| Crystal | Space group | Theory | Volume per atom [Å3/atom] |
|---|---|---|---|
| HfTiN2 | P4/mmm | DFT-PBEsol | 10.5 |